DFT results

According to r2SCAN, TaRuRhGe [I-4m2] has an elastic modulus c11 of 301 GPa, an elastic modulus c12 of 262 GPa, an elastic modulus c13 of 189 GPa, an elastic modulus c33 of 400 GPa, an elastic modulus c44 of 61.1 GPa and an elastic modulus c66 of 173 GPa.
According to r2SCAN+rVV10, Y4AlTeSe2 [P2/m] has an elastic modulus c11 of 116 GPa, an elastic modulus c12 of 39.8 GPa, an elastic modulus c13 of 45.8 GPa, an elastic modulus c22 of 110 GPa, an elastic modulus c23 of 56.3 GPa and an elastic modulus c33 of 106 GPa.
At the r2SCAN+U level, ZnCoMnF6 [P-31c] shows an elastic modulus c11 of 156 GPa, an elastic modulus c12 of 88.1 GPa, an elastic modulus c13 of 79.5 GPa, an elastic modulus c33 of 102 GPa, an elastic modulus c44 of 47.0 GPa and an elastic modulus c15 of 3.6 GPa.
At the r2SCAN level, TiVSe3 [R-3] shows an elastic modulus c15 of -4.8 GPa.
According to r2SCAN+U, Mo2(PO4)3 [P-1] has an elastic modulus c11 of 113 GPa, an elastic modulus c12 of 22.7 GPa, an elastic modulus c13 of 46.4 GPa, an elastic modulus c22 of 104 GPa, an elastic modulus c23 of 48.6 GPa and an elastic modulus c33 of 72.1 GPa.
According to r2SCAN+rVV10, monoclinic silicon arsenide [C2/m] has an elastic modulus c44 of 27.9 GPa, an elastic modulus c55 of 21.1 GPa, an elastic modulus c66 of 25.4 GPa, an elastic modulus c15 of 12.4 GPa, an elastic modulus c25 of 7.4 GPa and an elastic modulus c35 of 23.6 GPa.
At the r2SCAN level, BaIrSn [C2/m] shows an elastic modulus c46 of 8.2 GPa.
According to r2SCAN+U, Bi3CrO7 [C222_1] has an elastic modulus c44 of 76.3 GPa, an elastic modulus c55 of 65.3 GPa and an elastic modulus c66 of 54.9 GPa.